Within r²SCAN+rVV10, the band of the bend of OH bonded to Hf and Si (mixed with the Si-O stretch of OH bonded to Si; bend of OH bonded to Si; the higher in wavenumber of 2 such; 2 modes per cell) at the reacting site before the step Hf-O-H* + ZrCl4 → Hf-O-ZrCl3* + HCl (earlier: HfCl4 binds at O-H and loses Cl as HCl, then H2O replaces the grafted group's Cl with OH, releasing HCl (three times)) on α-cristobalite SiO2(101) with 4.9 single silanols per nm² (1.6 nm² cell) (remark: not checked against measurements) is found to have an IR intensity per cell with the field normal to the surface of 34 km/mol.